First-principles data

r²SCAN+rVV10 gives Pm-3m KMgF3(110) on P63cm YInO3(11-20) a work of separation of 0.651 J/m2, a shortest interfacial contact distance of 2.14 Å and an interfacial dipole of -0.104 eV.
r²SCAN+rVV10 predicts that orthorhombic calcium titanate (001) grown on tetragonal zinc tin phosphide (110), coincidence cell 2 has a work of separation of 1.21 J/m2, a shortest interfacial contact distance of 2.09 Å and an interfacial dipole of -1.88 eV.
r²SCAN+rVV10 gives cubic rubidium oxide (100) grown on trigonal tin diselenide (0001) a work of separation of 0.620 J/m2, a shortest interfacial contact distance of 3.42 Å and an interfacial dipole of -3.95 eV.
r²SCAN+rVV10 predicts that P213 CoSi(111) on C2/m MnPS3(001) (remark: this method failed a lab check: work of separation) has a work of separation of 1.66 J/m2.
r²SCAN+rVV10 gives trigonal dititanium oxide (101̄0) grown on cubic boron phosphide (110) (remark: this method failed a lab check: work of separation) a work of separation of 3.74 J/m2.
r²SCAN+rVV10 gives monoclinic Cu₂SiS₃(010) grown on cubic lithium iodide (110) a work of separation of 0.362 J/m2, a shortest interfacial contact distance of 2.39 Å and an interfacial dipole of 1.12 eV.
r²SCAN+rVV10 gives cubic potassium oxide (111) grown on cubic silicon(100), coincidence cell 4 a work of separation of 0.491 J/m2, a shortest interfacial contact distance of 3.19 Å and an interfacial dipole of -2.84 eV.
r²SCAN+rVV10 gives tetragonal titanium aluminide (110) grown on cubic zinc selenide (100) (remark: this method failed a lab check: work of separation) a work of separation of 1.72 J/m2.
r²SCAN+rVV10 predicts that tetragonal AlGaAs₂(100) [zincblende (110)] grown on orthorhombic CsS(011) has a work of separation of 0.441 J/m2, a shortest interfacial contact distance of 2.49 Å and an interfacial dipole of 2.31 eV.
r²SCAN+rVV10 predicts that Re(0001) on HfC(001) (rock salt structure) has a work of separation of 3.67 J/m2, a work of adhesion W_ad (at most 2γ_metal) of 3.67 J/m2, an angle of contact of 81.6 deg and an interfacial distance of 2.28 Å.
r²SCAN+rVV10 predicts that P-6m2 NbN(10-10) on R-3m Ba3V2O8(0001), fit 2 (remark: this method failed a lab check: work of separation) has a work of separation of 0.382 J/m2.
r²SCAN+rVV10 predicts that Pm-3m HoMg(110) on F-43m BP(110) (remark: this method failed a lab check: work of separation) has a work of separation of 2.96 J/m2.